First-principles data

crystal, symmetry, case, functional, result
NbIr2, I4/mmm, -, DFT (PBEsol), density of states within about 0.2 eV of the Fermi level 1.352 states/eV per atom; mean Fermi velocity 2.990 10⁵ m/s
intermetallic MgRh5, #155, -, hybrid DFT (HSE06), density of states within about 0.2 eV of the Fermi level 0.916 states/eV per atom; shear modulus (Hill average) 86.91 GPa; Young's modulus (Hill average) 231.4 GPa; elastic constant C11 370.4 GPa; elastic constant C12 158.2 GPa; elastic constant C13 150.5 GPa
intermetallic Mo3Al5, #42, at the lattice parameters of Ti3Al5, HSEsol, density of states within about 0.2 eV of the Fermi level 0.307 states/eV per atom
nickel gallium selenide (NiGa2Se4), #82, -, DFT (LDA), density of states within about 0.2 eV of the Fermi level 0.689 states/eV per atom; spin polarisation near the Fermi level -25.15 %; largest spin moment on one atom 0.734 μB